crystal  space group  case  method  remark  result
TiSSe  -  2D form  r2SCAN meta-GGA  -  electron work function 5.50 eV
Ti₂ZrMo₂N₅  C2/m  -  DFT (PBE)  doubtful: it includes the strain energy of another functional's geometry  E_f -1.34 eV atom⁻¹